Simulation summary

Q: What does PBEsol give for Mo substituting for Ni at the coincidence interface of NiAl(110) with bcc Ta(110) (one impurity atom per 0.70 nm², near-coincidence match of 2:3 surface cells, in-plane rotation 0°, misfit accommodated by straining the tantalum 0.1% and 0.1%) (remark: not checked against measurements; an idealized interface, with no sites tried inside the Ta)?
A: The E_seg at the most stable segregation site, relative to a substitutional site in bulk NiAl (negative if bound) is -0.72 eV.